Computed values

Within r²SCAN on r²SCAN+rVV10 geometries, an O atom (in ClH2OSi; bonded to H and Si; donating an H bond to O) of the adsorbed product of the step O-SiHCl2* + H2O → O-SiHCl(OH)* + HCl (earlier: SiHCl3 binds at O-H and loses Cl as HCl) on am-SiO2 with a surface OH concentration of 4.1 per nm² (areal coverage of 0.69 per square nanometer) (remark: one small patch, and a learned potential made the glass; the surface is metastable, as it has a lower form; the product may have lower forms) is found to have a Q_Bader of O (ground state) of -1.51 e, a q_Bader(O) with the core hole (hole charge included) of -0.93 e and a ΔN_Bader of the adsorbate (core-hole state minus ground state, overestimates charge transfer) of 0.13.
Within r²SCAN, C on Al's site next to N on O's site in α-Al2O3 (R-3c) (charge -2) is found to have a partial charge q from Bader analysis of one O atom 2.7 Å away from the defect center, the higher in signed value of 2 types there of -1.60 e, an average Bader charge of 2 O atoms 2.8 Å from the defect center of -1.68 e, a net Bader charge of one oxygen atom located 2.9 Å from the centre of the defect of -1.68 e, an average Bader charge of 2 O atoms 3.1 Å from the defect center of -1.67 e, a net Bader charge of one aluminum atom located 3.3 Å from the centre of the defect of 2.52 e and a net Bader charge of one oxygen atom located 3.4 Å from the centre of the defect of -1.64 e.